{"compound": "VNbTiHfO8", "space_group": "Pm", "method": "DFT (LDA)", "remark": "doubtful: it includes the strain energy of another functional's geometry", "energy of mixing from HfTi2VO8 and HfNb2VO8 in the P2/m structure [meV/atom]": -9.859}